DFT results

GeSnO2 [P4mm], at 2 GPa by HSE03+SOC => computed energy band gap 0.75 eV
edgarbaileyite (Hg6Si2O7), -1.6% [100] uniaxial strain by HSE06@PBE => computed energy band gap 2.18 eV
NaCdO2 [R-3m] by PW91 => density of states within about 0.2 eV of the Fermi energy 1.373 states/eV per atom, mean Fermi velocity ⟨v_F⟩ 1.155 10⁵ m/s
Al6PN5 [P31m] by PBE0 => computed energy band gap 5.10 eV
MnIrGa2 [P4/mmm], +0.5% [100] uniaxial strain by DFT (PBEsol) => density of states within about 0.2 eV of the Fermi energy 0.390 states/eV per atom, mean Fermi velocity ⟨v_F⟩ 5.570 10⁵ m/s, spin polarization near the Fermi level -12.29 %, maximum spin magnetic moment on a single atom 2.396 μB, E_strain 0.217 meV per atom, tension-positive uniaxial stress 0.983 GPa
Sn3GeSi2N8 [Pm] by DFT (PBE) => volume per atom 13.8 Å³/atom
Hf4NbN5 [I4/mmm], +1.5% biaxial strain in the (001) plane by DFT (PBEsol) => density of states within about 0.2 eV of the Fermi energy 0.344 states/eV per atom, E_strain 10.48 meV per atom, mean in-plane stress σ_∥ (positive = tensile) 9.853 GPa
Cs2RbBr3 [I4/mmm] by DFT (PBEsol) => computed energy band gap 4.38 eV